First-principles data

Q: What does r²SCAN+U give for Zn$_{3}$MoO$_{4}$ (zinc molybdenum oxide) in P4$_{2}$/mmc, No. 131?
A: The calculated gap's slope with the logarithm of the volume is -1.45 eV, the gap's slope with pressure is 10.2 meV per GPa, the calculated least direct gap's slope with the logarithm of the volume is -1.44 eV and the growth of the moments for 1% more volume is 0.50 %.

Task: estimate the DFT-r2SCAN result for CaMgMn$_{2}$O$_{4}$ (calcium magnesium manganese oxide) in Pmn2$_{1}$, No. 31.
Answer: calculated gap's slope with the logarithm of the volume 0.52 eV, gap's slope with pressure -4.7 meV per GPa, calculated least direct gap's slope with the logarithm of the volume -0.63 eV and growth of the moments for 1% more volume 0.17 %

Q: What does DFT-r2SCAN give for PtSe$_{2}$ (platinum selenide) in Fd$\bar{3}$m, No. 227?
A: The calculated gap's slope with the logarithm of the volume is 0.48 eV, the gap's slope with pressure is -9.8 meV per GPa and the calculated least direct gap's slope with the logarithm of the volume is -0.77 eV.